ZrNi$_{5}$ (#191) / DFT-r2SCAN / 450 nm reflectance 57 % / 550 nm reflectance 63 % / 633 nm reflectance 67 % / 650 nm reflectance 67 %